Calculated properties

AlGaNAs (P3m1), biaxial ε∥ = -3%, (0001) plane by LDA => mean Fermi velocity 3.799 10⁵ m/s, energy relative to the unstrained cell 19.02 meV/atom, mean in-plane stress, positive in tension -6.536 GPa
LiBSe2 (P3m1) by GGA-PBE => volume 18.6 Å³/atom
TaP2SbO10 (P4mm) by MACE-MPA-0 (machine-learned potential) (remark: without LO-TO splitting) => top optical phonon 1147 cm-1
Pd2Pt2GeSi3 (Pm), [100] axis strained by -3.6%, remaining dimensions unchanged by GGA-PBEsol => calculated band gap 0.00 eV
Sr3SnTi2O9 (P4/mmm) by GGA-PBEsol (remark: doubtful) => hole mass (harmonic mean over directions) 1.111 m_e
SnGe5 (tin germanide) (C2/m), biaxial ε∥ = +1%, (001) plane by GGA-PBE => energy relative to the unstrained cell 1.554 meV/atom, mean in-plane stress, positive in tension 1.049 GPa
Li2TiWO6 (lithium titanium tungsten oxide) (P4/m), in the Li2SnWO6 lattice by GGA-PBEsol (remark: doubtful) => hole mass (harmonic mean over directions) 1.803 m_e
4H-SiC by GGA-PBEsol => hole mass (harmonic mean over directions) 0.621 m_e; vs experiment: hole mass 1 m_e (4H, 300 K)
Sr2N (strontium nitride) (R-3m) by r²SCAN+D3(BJ) => density of states within about 0.2 eV of the Fermi level 0.307 states/eV per atom, mean Fermi velocity 4.872 10⁵ m/s
MgZn5O6 (magnesium zinc oxide) (Cm), biaxial ε∥ = -3.6%, (001) plane by GGA-PBE => calculated smallest direct gap 1.005 eV
PtNi3Ge2Si2 (Pm), -0.5% biaxial strain in the (001) plane by PET-OMat-S (machine-learned potential) => energy relative to the unstrained cell 0.483 meV/atom, mean in-plane stress, positive in tension -1.125 GPa
Ag2I3 (silver iodide) (R-3c), at a pressure of 8 GPa by GFN1-xTB (tight binding) => volume 27.0 Å³/atom